Simulation summary

At the r2SCAN level, N_{S} in a sheet of WSSe (1 out of 12) (remark: doubtful: it includes the strain energy of another functional's geometry) shows a substitution energy of 1.72 eV.